We ran HLE17 on Pb3Hg2Se5 [R3m] and found that its reciprocal of the direction-averaged inverse hole effective mass is 0.747 m_0. We ran MN15-L on ordered PbS0.2Se0.6Te0.2 [I4mm] and found that its reciprocal of the direction-averaged inverse hole effective mass is 0.302 m_0. When ordered Mg0.75Cd0.25O [P-6m2] is calculated with AM05, the reciprocal of the direction-averaged inverse hole effective mass is 1.605 m_0, the Hill shear modulus is 43.38 GPa, the Hill Young's modulus EH is 116.7 GPa, the C11 is 163.0 GPa and the C12 is 126.3 GPa. We ran GGA-PBEsol on ordered Ga0.8Al0.2As [I-4] and found that its reciprocal of the direction-averaged inverse hole effective mass is 0.106 m_0, its Hill shear modulus is 42.38 GPa, its Hill Young's modulus EH is 105.8 GPa, its νH is 0.248 and its Vickers hardness predicted by an empirical model is 6.399 GPa. We ran r²SCAN on GaSbSSe3 [P1] (remark: doubtful) and found that its reciprocal of the direction-averaged inverse hole effective mass is 0.518 m_0. When ordered In0.25Al0.75P0.5Sb0.5 [Cmm2] is calculated with TASK, the reciprocal of the direction-averaged inverse hole effective mass is 0.281 m_0. When InAl2BNP3 [Cm] is calculated with mTASK, the reciprocal of the direction-averaged inverse hole effective mass is 0.300 m_0. When CaKBN2 [I-4m2] is calculated with HSE (remark: doubtful), the reciprocal of the direction-averaged inverse hole effective mass is 3.736 m_0. We ran r2SCAN+rVV10 on Al4Ba3O9 [R-3m] (remark: doubtful) and found that its reciprocal of the direction-averaged inverse hole effective mass is 1.998 m_0. We ran r²SCAN on PtBaF [R-3m] (remark: doubtful) and found that its reciprocal of the direction-averaged inverse hole effective mass is 0.801 m_0. We ran optPBE-vdW on SrSbPO6 [P312] (remark: doubtful) and found that its reciprocal of the direction-averaged inverse hole effective mass is 4.866 m_0. When GaYN2 [P-4m2] is calculated with GGA-PBEsol, the reciprocal of the direction-averaged inverse hole effective mass is 1.358 m_0, the Hill shear modulus is 32.59 GPa, the Hill Young's modulus EH is 90.58 GPa, the C11 is 224.6 GPa and the C12 is 67.35 GPa.